At the r2SCAN+rVV10 level, the etch step (*Si)(*SiH)2Si(OH) + H2O(g) → (*Si)(*SiH)Si(OH)2 + *SiH2 (H2O breaking the Si-Si chain bond) on slab of Si(110) whose top-layer atoms are each capped with one H (simulation cell of 1.25 nm²) (remark: not checked against measurements) shows an initial-state adsorption energy E_ad (negative for binding) of -0.37 eV, a ΔE (separated reactants → product) of 0.22 eV and an energy change on forming the product from the separated reactants at the most favourable site identified of 0.10 eV.
At the r2SCAN+rVV10 level, the etch step (*O)3Si(OCH3) + HCl(g) → (*O)3SiCl + CH3OH(g) (HCl replacing OCH3) on single-silanol-terminated (101) surface of α-cristobalite SiO2 with a hydroxyl density of 4.9 nm⁻² (simulation cell of 1.63 nm²) (remark: not checked against measurements) shows an initial-state adsorption energy E_ad (negative for binding) of -0.50 eV, an energy of the separated products relative to the separated reactants of 0.25 eV, an E(adsorbed products) − E(separated reactants) of -0.08 eV and a desorption energy of the gas-phase product of 0.33 eV.